Br₆CrMnTl₂ (I4/m) by r2SCAN+U+rVV10 → nearest neighbours (Cr–Br) 2.54 Å, nearest neighbours (Mn–Br) 2.65 Å, nearest neighbours (Tl–Br) 3.38 Å
FeO₆OsTl (P312) by r2SCAN+U → sizes of spin moments (with spin-orbit coupling, Fe) 3.93 μB, sizes of spin moments (with spin-orbit coupling, Os) 0.65 μB, net spin moment (with spin-orbit coupling) 3.40 μB per formula unit
Ca₂Ni₉Sc (R-3m) by r2SCAN meta-GGA → nearest neighbours (Ni–Ni) 2.37 Å, nearest neighbours (Sc–Ni) 2.80 Å, nearest neighbours (Ca–Ni) 2.84 Å
F₂₄Fe₃Pb₈ (P-1) by r2SCAN+U → energy above hull 0.0 meV/atom, density 7.43 g/cm³, formation energy with spin-orbit coupling -2.522 eV/atom
Al₃Cu₃Ni₂ (P-62m) by r2SCAN meta-GGA → width of hyperbolic range 0.00 eV, mean interband ε2 from 800 to 2500 nm 23
Mg3Zn2Ga (Cmmm) by r2SCAN meta-GGA → volume 17.8 Å³/atom
Zr3PdZn8 (R3m) by r2SCAN meta-GGA → plasma frequency 2.07 eV, rms Fermi velocity 2.77 ×10⁵ m/s, resistivity times mean free path 35.2 ×10⁻¹⁶ Ω m², lowest plasma frequency 1.94 eV, highest plasma frequency 2.31 eV, resistivity times mean free path along best axis 28.6 ×10⁻¹⁶ Ω m²
As₃BrO₆Pb₂ (P2₁/m) by r2SCAN meta-GGA → hole mass (at 8° from [10−1]) 2.2 m_e, hole mass (along b) 4.4 m_e, hole mass (at 7° from [101]) 5.1 m_e